Computed values

[RPBE//rev-vdW-DF2] CH3OH* dissociation to CH2OH* + H* on F/Ir(111) with 3.9 F atoms/nm², cell cross-section 1.03 nm^2 (remark: not checked against measurements): reaction energy (each species adsorbed separately) = 0.20 eV
[rev-vdW-DF2] Ru(C2H5)Cl3 on Al-terminated RuAl(100): shortest bond from adsorbate Ru to surface Al = 2.52 Å, shortest bond from adsorbate C to surface Al = 2.54 Å, shortest bond from adsorbate Cl to surface Al = 2.27 Å, longest Ru-C bond length within the adsorbate = 2.38 Å, C-C bond length within the adsorbate = 1.51 Å, Ru-H bond length within the adsorbate = 1.92 Å
[RPBE at r2SCAN's lattice] monoclinic Ga2O3, (N_{O} + N_{O}) complex, charge 0, at a 3-fold site of O, C2h symmetry, atom: the other of the defect's two N, with 1 N and 3 Ga as neighbours: single-atom (Einstein) wavenumber (stiffest axis, with all other atoms held) = 659 cm-1
[HSE06] MgO (Fm-3m), C migration by the interstitial mechanism, path: the lowest for long-range travel, charge 0 (remark: the supercell may bias an open shell's anisotropy; not checked against measurements): slope of the migration barrier with tensile biaxial strain in the (001) plane (minimum over orientations) = -168 meV/%, slope of the migration barrier with tensile biaxial strain in the (001) plane (maximum over orientations) = 70 meV/%, slope of the migration barrier with tensile strain under uniaxial stress along [110] (minimum over orientations) = -127 meV/%, slope of the migration barrier with tensile strain under uniaxial stress along [110] (maximum over orientations) = 33 meV/%
[r2SCAN on r2SCAN+rVV10 geometries] bare rutile SnO2(110), Mo atom (in ClMoO2; bonded to 2 O and Cl, and to 3 O of the surface) of the adsorbed product of the step MoO2Cl2 → MoO2Cl* + Cl*, coverage 0.78 per nm² (remark: the product may have lower forms; less sure, as electrons probably drifted into a level that the hole pulls down): Bader charge of Mo (with the core hole, counting its charge) = 2.33 e, adsorbate's gain of Bader electrons with the core hole (which overstates the charge transfer) = 0.68
[RPBE + dilute-defect thermodynamics with r2SCAN vibrations] TiAl2 (Cmmm, No. 65), Al_{i}, near-⟨001⟩ Al-Al dumbbell on the Al sublattice, a axis shorter than b (remark: not checked against measurements): log10 of the equilibrium concentration per lattice site at 400 °C (stoichiometric crystal) = -25.7, log10 of the equilibrium concentration per lattice site at 400 °C (0.2 at.% excess Al) = -24.0, log10 of the equilibrium concentration per lattice site at 400 °C (0.2 at.% excess Ti) = -27.4
[r2SCAN+rVV10] slab model of the tetragonal Hf0.5Zr0.5O2 (001) surface (P42/nmc, free-standing, 6 cation layers), Miller indices referred to a 3.6 × 3.6 × 5.2 Å cell, alternating Hf and Zr planes, 1 O replaced by NH per 26 Å² cell on each surface (remark: not checked against measurements): mean bond length of NH bound to 2 cations (at the surface) = 2.12 Å, mean Bader charge of NH bound to 2 cations (at the surface) = -1.17 e, mean bond length of O bound to 2 cations (at the surface) = 2.01 Å, mean Bader charge of O bound to 2 cations (at the surface) = -1.27 e, mean bond length of O bound to 4 cations (at the surface) = 2.23 Å, mean Bader charge of O bound to 4 cations (at the surface) = -1.34 e
[HSE06 on r2SCAN+rVV10 geometries] (001) superlattice composed of the perovskites SrTiO3 and LaAlO3, 3 + 1 cation planes per period, cell relaxed to zero stress, P4bm (remark: not checked against measurements): calculated band gap = 3.40 eV
[rev-vdW-DF2] SiMe3Cl adsorbed on Ru(0001), with a quarter layer of O in hcp hollows (2×2), coverage 0.99 × 10¹⁴ cm⁻², molecular state (remark: at best metastable, as a reacted form is lower in r2SCAN+rVV10): shortest bond from adsorbate Cl to surface Ru = 2.55 Å
[harmonic transition-state theory on r2SCAN+rVV10//rev-vdW-DF2] reaction Al(N(CH3)2)(iPr-amd)* → Al(N(CH3)2)* + iPr-amd* on Al/Ni-terminated NiAl(110), iPr-amd: N,N'-diisopropylacetamidinate (remark: the same calculation in rev-vdW-DF2 missed its lab check on barriers; the saddle has no imaginary mode on a rigid slab; DFT didn't follow the whole path): log10 of the forward rate constant in s⁻¹ (200 °C) = -2.2, log10 of the forward rate constant in s⁻¹ (300 °C) = 0.6, log10 of the forward rate constant in s⁻¹ (400 °C) = 2.6, log10 of the backward rate constant in s⁻¹ (300 °C, per site at unit coverages) = 7.8
[HSE06-D3(BJ)//r2SCAN+rVV10] fluorinated monoclinic ZrO2(-111), with 18.0 F per nm², etch step *ZrF5 + HF(g) → *ZrF5-F + H (on 1 O) (HF splitting its H-F bond), supercell cross-section 1.33 nm² (remark: the surface is metastable, as it has a lower form): calculated gap of the thin slab with its surface states (before the step) = 5.85 eV, highest occupied level of the slab (before the step, relative to vacuum) = -10.5 eV, lowest unoccupied level of the slab (before the step, relative to vacuum) = -4.65 eV, calculated gap of the thin slab with its surface states (at the transition state) = 5.78 eV
[r2SCAN with semicore states] InGaZnO4 (amorphous, quench rate = 270 K/ps), Zn atom (bonded to 4 O at 1.95 to 2.02 Å), non-defective cell, melt-quench realization 3 (remark: such values missed their lab check; a learned potential made the glass): quadrupole coupling C_Q of ⁶⁷Zn = -22.0 MHz
[r²SCAN] Pd2YSi (Pnma, No. 62), structure relaxed with r2SCAN, axes chosen so that a > b > c: ballistic conductance per area (across the (001) plane) = 0.186 ×10¹⁵ S/m², ballistic conductance per area (across the (100) plane) = 0.247 ×10¹⁵ S/m², ballistic conductance per area (across the (010) plane) = 0.333 ×10¹⁵ S/m², ballistic conductance per area (across the (110) plane) = 0.284 ×10¹⁵ S/m², ballistic conductance per area (across the (101) plane) = 0.216 ×10¹⁵ S/m², ballistic conductance per area (across the (011) plane) = 0.249 ×10¹⁵ S/m²
[LAK on r2SCAN geometries] Ta-doped ZnO (P63mc, 2.08% of Zn sites substituted, 8.8×10²⁰ cm⁻³), periodically repeated neutral impurity with 3m point symmetry, at the pure host's r2SCAN lattice constants, SOC not included (remark: not checked against measurements; one dopant per cell can't show mixed charge states): number of free electrons per dopant = 1
[HSE06-D3//r2SCAN+rVV10] CF2 adsorbed on low-cristobalite SiO2(101) with a surface Si–CH3 density of 4.9 nm⁻², coverage 0.61 per nm², reacted: CHF2 (with H from the surface, on C) (remark: not checked against measurements; other products may be lower): reactive adsorption energy from the gas (negative if exothermic) = -2.84 eV
[LDA] wurtzite AlN with 25% Mg and 25% Hf on the cation sublattice, stress-free, Al24Mg12Hf12N48 SQS supercell, one configuration (remark: the same calculation in r2SCAN+rVV10 missed its lab check): optical permittivity perpendicular to c = 5.42, optical permittivity along c = 5.81
[DD-RSH-CAM (Thomas-Fermi range)] a-InGaO_x (In:Ga = 1:1) (remark: a learned potential made the glass; this method's gaps are too wide, to judge by measurements; larger cells give narrower gaps): calculated gap with tail states = 4.32 eV
[PBEsol + Boltzmann transport with a constant relaxation time] SnZnBa (P63/mmc, No. 194), crystal structure from r2SCAN (remark: the same calculation in r2SCAN missed its lab check on Hall coefficients for a constant mean free path; the mean Hall coefficient's sign depends on the scattering that is assumed; so anisotropic that a polycrystal's value can lie far from the mean): ordinary weak-field Hall coefficient at 295 K (negative if electron-like) (field along a) = 11.0 ×10⁻¹⁰ m³/C, ordinary weak-field Hall coefficient at 295 K (negative if electron-like) (field along c) = 104 ×10⁻¹⁰ m³/C, ordinary weak-field Hall coefficient at 295 K (negative if electron-like) (averaged over directions) = 42.0 ×10⁻¹⁰ m³/C
[transition-state theory on optB88-vdW//r2SCAN+rVV10] bare W(110) surface, Mo(C6H6)2 adsorbed, simulation cell cross-section 1.13 nm² (remark: not checked against measurements; a structure isn't fully relaxed; crowded by its periodic images; the adsorbed molecule has a nearly broken bond): Arrhenius activation energy of molecular desorption (250 °C) = 4.25 eV, log10 of the rate constant of molecular desorption in s⁻¹ (150 °C) = -31.5, log10 of the rate constant of molecular desorption in s⁻¹ (250 °C) = -21.8, log10 of the rate constant of molecular desorption in s⁻¹ (350 °C) = -15.2, log10 of the rate constant of molecular desorption in s⁻¹ (450 °C) = -10.5
[CCSD(T) with measured sublimation enthalpies] reaction RhCp(CO)2(g) + 10 HCOOH(g) → Rh(s) + 17 CO(g) + 15/2 H2(g) + 5 H2O(g): reaction enthalpy at 298 K = 8.37 eV
[HISS] V_O–H complex near the a-Al2O3/bixbyite In2O3(001) interface, 4.7 Å from interface 1, on the bixbyite In2O3 side (remark: one site in one model; a metastable level in HSE06; the passivant doesn't stay bonded at the defect; its depth differs with its charge; the same calculation in HSE06 missed its lab check): transition level above valence band of bixbyite In2O3 (+3/+2) = 3.51 eV
[RPBE on r2SCAN+rVV10 geometries] ferroelectric Pca2_1 Hf0.5Zr0.5O2(001) film sandwiched between Mo(110) electrodes under short-circuit conditions, t = 8 cation layers, ordered alloy, bcc Mo strained to film, monodomain, abrupt interfaces, P = 0 for cubic fluorite, +1/2 F per outermost cation at top interface, P up (toward top) (remark: not checked against measurements): shift of the top interface's electron barrier from the stoichiometric interface's = 0.33 eV
[harmonic transition-state theory on r2SCAN+rVV10//rev-vdW-DF2] reaction SiH* → H* + Si* on Ni/Si-terminated NiSi(010) (axes b < a < c) (remark: the same calculation in rev-vdW-DF2 missed its lab check on barriers): log10 of the forward rate constant in s⁻¹ (200 °C) = 11.9, log10 of the forward rate constant in s⁻¹ (300 °C) = 12.0, log10 of the forward rate constant in s⁻¹ (400 °C) = 12.1, log10 of the backward rate constant in s⁻¹ (300 °C, per site at unit coverages) = 10.3
[DD-RSH-CAM] alpha-AlF3, Ni_{i} (remark: a lower state may be missing; the carriers may be the host's own; a charge may not be stable; the guest may have taken a host atom's site; this method missed its lab check): highest stable charge = 3 e
[r²SCAN] interstitial O atom in a TaN(001)/amorphous HfO2/TaN(001) structure with 4.8 O/nm² added, 2.2 Å from the outermost atomic plane of the electrode at interface 1, 8.0×10¹³ cm⁻² (remark: one site in one model; not checked against measurements): formation energy at the electrode's Fermi level (against O2 molecules) = -3.46 eV
[RPBE//rev-vdW-DF2] N(CH3)3 on Al-terminated Al3Ti(110) (remark: the same calculation in rev-vdW-DF2 missed its lab check): adsorption energy (negative if bound) = -0.27 eV, formation energy (against CH4(g), NH3(g) and H2(g)) = 2.90 eV
[dielectric-dependent range-separated hybrid r2SCAN] Ag adsorbed on free-standing single-layer 2H-MoS2 (remark: such values missed their lab check): transition level above valence band (+1/0) = 1.57 eV, transition level below conduction band (+1/0) = 1.18 eV, transition level relative to the vacuum level (+1/0) = -5.09 eV, transition level above valence band (0/-1) = 2.77 eV, transition level below conduction band (0/-1) = -0.01 eV, transition level relative to the vacuum level (0/-1) = -3.89 eV
[r2SCAN on r2SCAN+rVV10 geometries] hydroxylated monoclinic HfO2(-111) surface (2.3 terminal OH/nm², 2.3 bridging OH/nm²), surface Hf atom (bonded to 6 O, and to C of the adsorbate; 1.9 Å below the adsorbate-free surface's top heavy atom) beside intact adsorbed CO, adsorbed at an areal density of 0.76/nm²: Bader charge of Hf (ground state) = 2.62 e, Bader charge of Hf (with the core hole, counting its charge) = 2.76 e
[GGA-PBEsol] wurtzite BeO, Va_{Be}-mediated Cu_{Be} diffusion, path: the lowest for long-range travel within one plane, charge -2 (remark: a rival form or path lies close; not checked against measurements): migration volume (positive if pressure raises the barrier) = -0.2 Å³
[ωB97M-V//ωB97X-D3(BJ)] ReO2⁺ + H dissociation pathway of isolated ReO2H⁺ (remark: not checked against measurements; a ground state's spin is unsure): dissociation energy at 0 K = 3.18 eV
[harmonic transition-state theory on rev-vdW-DF2] SiH3F_ads → SiH2F_ads + H_ads step on the Ru/Si-terminated surface of CsCl-type RuSi(110) (remark: this method missed its lab check on barriers; it probably has a faster way to split): log10 of the forward rate constant in s⁻¹ (200 °C) = 10.0, log10 of the forward rate constant in s⁻¹ (300 °C) = 10.7, log10 of the forward rate constant in s⁻¹ (400 °C) = 11.1, log10 of the backward rate constant in s⁻¹ (300 °C, per site at unit coverages) = 10.3, log10 of the reaction probability per collision from the gas (300 °C) = 0.0
[r2SCAN+rVV10] a-Ta2O5 slab with 4.7 surface OH per nm², H2O adsorbed on a full inhibitor layer of butanethiol (bound by BuSH + OH* → C4H9S* + H2O; 3.1 per nm²), simulation cell cross-section 1.27 nm² (remark: this method missed its lab check on layers' densities and losses; one patch of a glass that a learned potential made; the slab has a lower form): molecular adsorption energy (negative if bound) = -0.92 eV